DFT results

Crystal & Space group & Case & Functional & DOS near E$_F$ (about ±0.4 eV) [states/eV per atom] \\
\hline
Sc$_4$PtPd$_2$Zn & R$\bar{3}$m & Lu substitutional on Sc (14-fold site), 1-in-16 replacement & hybrid DFT (HSE06) & 0.512 \\
FeCu$_2$Al$_4$ & I4/mmm & Ga substitutional on Al, 1-in-20 replacement & DFT (PBEsol) & 0.468 \\
Sc$_3$Zn$_2$Ga & P$\bar{3}$m1 & neutral N interstitial defect, supercell of 36 atoms & optPBE-vdW & 0.702 \\
HfPt6Cu & P4/mmm & - & DFT (PBEsol) & 0.768 \\